Formula; Space group; Functional; Average DOS within approximately ±0.4 eV of the Fermi level [states/eV per atom]
Ir2SrB2; #70; GAM; 0.193